Simulation summary

| crystal | space group | theory | remark | mixing energy relative to Si3Ge2Sn and Si3C2Sn in the Cm structure [meV/atom] |
|---|---|---|---|---|
| Si6GeC3Sn2 | Cm | PET-OMat-S (machine-learned potential) | doubtful: the cell and its end members may not have kept one structure | -85.01 |
| monoclinic Si6Ge3CSn2 | Cm, No. 8 | rev-vdW-DF2 | doubtful: the cell and its end members may not have kept one structure | 56.08 |